r²SCAN+rVV10 run on glassy Ge26Se69Te5 (remark: a learned potential made the glass) finished: average Born effective charge of Ge = 2.34 e, average Born effective charge of Se = -0.93 e, average Born effective charge of Te = 0.69 e
DFT-r2SCAN run on melt-quenched amorphous B26Ta14Zr60 (remark: a learned potential made the glass) finished: Kubo–Greenwood electrical resistivity at 300 K = 178 micro-ohm cm
DFT-r2SCAN run on glassy Nb0.51Zn0.26Ti0.23O1.995 (remark: a learned potential made the glass) finished: DC dielectric constant = 22.994
DFT-r2SCAN run on glassy O0.6364Zr0.1818Al0.1818, H_O, site mean, εF = ε_VBM, chemical potentials taken from the total energies of the H2 and O2 molecules (remark: the same calculation in HSE06 failed its lab check; a learned potential made the glass) finished: ΔEf (charge state +1) = 2.02 eV, ΔEf (charge state 0) = 5.65 eV, ΔEf (charge state -1) = 9.41 eV
r²SCAN+rVV10 run on glassy Zr0.48Ta0.29Al0.18Si0.05O2.055 (remark: a learned potential made the glass) finished: k_min(300 K) in the Cahill-Pohl model = 0.97 W/(m·K), high-temperature minimum thermal conductivity (Cahill model) = 1.1 W/(m·K), longitudinal sound velocity = 5.14 km/s, transverse speed of sound = 2.74 km/s
r²SCAN+rVV10 run on glassy Si–N–H (40 at.% Si, 55 at.% N and 5 at.% H, ρ = 2.577 g/cm³) (remark: a learned potential made the glass; the glass is under strong stress) finished: average Born effective charge of H = 0.33 e, average Born effective charge of N = -2.38 e, average Born effective charge of Si = 3.21 e
r²SCAN+rVV10 run on glassy As30Ge12S32Te26 (remark: a learned potential made the glass; its conductivities tend to be high) finished: k_min(300 K) in the Cahill-Pohl model = 0.30 W/(m·K), high-temperature minimum thermal conductivity (Cahill model) = 0.31 W/(m·K), longitudinal sound velocity = 2.50 km/s, transverse speed of sound = 1.37 km/s
r²SCAN+rVV10 run on glassy Al0.59P0.23Si0.18O1.82 (remark: a learned potential made the glass) finished: material density = 2.73 g cm⁻³